Computed values

r²SCAN+rVV10//rev-vdW-DF2 gives the surface reaction Al(CH3)2(ads) + MoO2F2(ads) → Al(CH3)2F(ads) + MoO2F(ads) on Mo(110) (remark: the same calculation in rev-vdW-DF2 missed its lab check; only an estimate, as no saddle converged) an Ea relative to separately adsorbed reactants of 0.36 eV.

rev-vdW-DF2 predicts that the CH2C(O)CHC(CH)O* + O* → CH2C(O)CHC(C)O* + OH* step on the (10-11) surface of Ru (remark: this method missed its lab check) has an Ea relative to separately adsorbed reactants of 1.53 eV.